First-principles data

Task: estimate the r2SCAN result for CoBe3 (Pm-3m).
Answer: net moment 0.00 μB per atom

Q: What does r2SCANh give for Ga3O3N (R-3m, no. 166)?
A: The net moment is 0.00 μB per atom.

Q: What does PBE give for LiSr2Mg2N3 (C2/c, no. 15)?
A: The net moment is 0.00 μB per atom.

Task: estimate the PBE result for LiCaYMg (F-43m, no. 216).
Answer: net moment 0.00 μB per atom